Cd1 Hg1 Mg1 Se3 [Cm, No. 8] was studied in r²SCAN, where its transverse acoustic velocity v_T in polycrystalline form equals 1.657 km/s and its Debye characteristic temperature from elastic data equals 182.6 K. Within PET-OMat-S (machine-learned potential), Be1 Cd1 Hg3 Te5 [P1, No. 1] is found to have a transverse acoustic velocity v_T in polycrystalline form of 1.555 km/s and a Debye characteristic temperature from elastic data of 160.8 K. Al3 Ga1 N2 P2 [Cmm2, No. 35] was studied in HSE06, where its transverse acoustic velocity v_T in polycrystalline form equals 4.705 km/s and its Debye characteristic temperature from elastic data equals 632.2 K. Within GGA-PBEsol, Cu1 Ir3 Rh1 [Cm, No. 8] is found to have a transverse acoustic velocity v_T in polycrystalline form of 3.003 km/s and a Debye characteristic temperature from elastic data of 418.7 K.